First-principles data

According to DFT (r2SCAN), the Te_P-V_P associate in cubic GaP (q = 0) (remark: such values missed their lab check, which had only other elements; one k-point can split like atoms by about 0.3 eV) has an initial-state Ga 2p binding-energy shift from the perfect crystal (one atom 1.8 Å from the defect's centre) of 0.52 eV, an initial-state Ga 2p binding-energy shift from the perfect crystal (mean over 2 atoms 2.7 Å from the defect's centre) of 0.40 eV, an initial-state Ga 2p binding-energy shift from the perfect crystal (mean over 2 atoms 3.3 Å from the defect's centre) of 0.19 eV, an initial-state P 2p binding-energy shift from the perfect crystal (mean over 2 atoms 3.3 Å from the defect's centre) of -0.07 eV, an initial-state P 2p binding-energy shift from the perfect crystal (one atom 3.4 Å from the defect's centre) of -0.08 eV and an initial-state Ga 2p binding-energy shift from the perfect crystal (one atom 3.7 Å from the defect's centre) of 0.21 eV.